Computed values

InGeS3 (P-31m, #162), nanosheet, 1 ML | r²SCAN+D3(BJ) | cleaving energy: 0.27 J/m^2
LiZnCl3 (Cmc21), sheet, 2 layers | r²SCAN+D3(BJ) | cleaving energy: 0.21 J/m^2
Ga4SeS3 (C2/m), sheet, 1 layer | PET-OMat-S+D3(BJ) (machine-learned potential) | cleaving energy: 0.29 J/m^2
Mg2Al2Se3Te2 (P-3m1, #164), nanosheet, number of layers: 2 | r²SCAN+D4 | cleaving energy: 0.19 J/m^2